DFT-PBEsol predicts that a neutral V vacancy in VNbC2 [P-6m2] (36-atom cell, from the pure elements) has a formation energy of 4.61 eV.
HSE06@PBE gives a 2D sheet of InGaSSe [#8] (1 layer) (remark: doubtful) an electron affinity of 3.92 eV.
r²SCAN+rVV10 predicts that a 2D sheet of manganese(III) chloride [#153] (2 layers) (remark: not the ground state) has a largest spin moment on one atom of 3.601 μB.
DFT-PBEsol gives Br replacing N (Br_{N}) in rock-salt thorium mononitride [#225] (1 in 16) (remark: doubtful) a substitution energy of 2.91 eV.
DFT-PBEsol predicts that neutral antisite Al on the Cu sublattice (Al_{Cu}) in CuInAlO4 [#160] (28-atom cell) has a mean outward shift of the defect site's first shell of neighbours of -0.100 Å and a largest shift of a host atom of 0.202 Å.
DFT-r2SCAN predicts that the (010) face of PtNiGeSi [#11] (5.4 Å film) (remark: doubtful: it includes the strain energy of another functional's geometry) has a surface energy of 1.51 J/m².
CHGNet 0.3.0 (machine-learned potential) gives the (11-20) face of ordered Cd0.5Zn0.5O [#160] (6.9 Å film) a surface energy of 0.49 J/m².
DFT-PBEsol predicts that the (110) face of orthorhombic tridymite (silica) [#20] (4.4 Å film) has a mean distance to the nearest neighbour of 1.632 Å, a distance between the film's outermost nuclei of 2.264 Å and a shortest distance between two atoms of 1.613 Å.
DFT-PBE predicts that ScGaO3 [#148] (remark: doubtful: it includes the strain energy of another functional's geometry) has a formation energy of -2.60 eV per atom.
HSE06@PBE predicts that ordered W0.5Mo0.5O3 [#31] has a calculated band gap of 3.00 eV.
DFT-PBE predicts that CsRbScTlCl6 [F-43m] (remark: doubtful: it includes the strain energy of another functional's geometry) has an energy of mixing from Cs2ScTlCl6 and Rb2ScTlCl6 in the Fm-3m structure of 0.030 meV/atom.
DFT-PBEsol gives LiBiS2 [#166] a calculated band gap of 1.28 eV.
HSE06@PBE gives a 2D sheet of BiSbSeTe2 [#160] (3 layers) a calculated smallest direct gap of 0.500 eV.
DFT (LDA) gives NaSi2N3 [Cmc21] a calculated band gap of 4.23 eV.
r²SCAN+D3(BJ) predicts that MoSSe [#187] has a calculated gap between filled and empty levels of 0.102 eV.
DFT-PBE predicts that the (100) surface of PdNiGe2 [Pmn21] (7.0 Å film) (remark: doubtful: it includes the strain energy of another functional's geometry) has a surface energy of 1.22 J/m².
DFT-PBE gives ordered Hf0.75Zr0.25O2 [#1] a mean distance from Zr to its 7 nearest neighbours of 2.177 Å.
DFT-PBE gives the (11-20) face of ordered Mg0.5Zn0.5Se [#156] (4.1 Å film) a calculated band gap of 2.88 eV.
PET-OMat-S+D3(BJ) (machine-learned potential) gives MoSeTe [#186] (remark: without LO-TO splitting) a highest zone-center phonon of 325 cm⁻¹.
DFT-PBEsol predicts that a sheet of B2CTe [R3m] (4 layers) has a density of states within about 0.2 eV of the Fermi level of 0.225 states/eV per atom.
Experiment gives Sn (I41/amd) a mean surface energy of 0.685 J/m² (in Sn vapour, wire stretching). PET-MAD-S 1.6 (machine-learned potential) gives the (110) surface of beta-Sn [I41/amd] (4.2 Å film) a surface energy of 0.47 J/m².
In experiments on TiAl3 (I4/mmm), a = 3.85, c = 8.6 Å (TiAl3 type (DO22)). DFT-r2SCAN gives D022 titanium trialuminide [#139] a lattice constant a of 3.823 Å and a lattice constant c of 8.553 Å.
Experimentally, Cu (fcc, Fm-3m) has a vacancy formation energy of 1.17 eV (differential dilatometry). DFT-PBEsol gives a neutral monovacancy (V_{Cu}) in copper (27-atom cell, from the pure elements) a formation energy of 1.15 eV.
rVV10 predicts that Bi replacing Te (Bi_{Te}) (site 2 of 3) in ordered PtTe1.75S0.25 [#143] (1 in 21) has a substitution energy of -0.07 eV.